Simulation summary

the reaction MoH2Cp2* → MoHCp2* + H* on Mo(110) was studied in rev-vdW-DF2 (remark: it probably has a faster way to split), where its r(Mo···H) of the scissile bond in the transition structure equals 2.42 angstrom, its magnitude of the imaginary frequency at the transition state in the rigid-slab approximation equals 338 cm-1, its q_Bader(ads) at the TS equals -1.56 e and its change in forward activation energy on including zero-point energy equals -0.06 eV.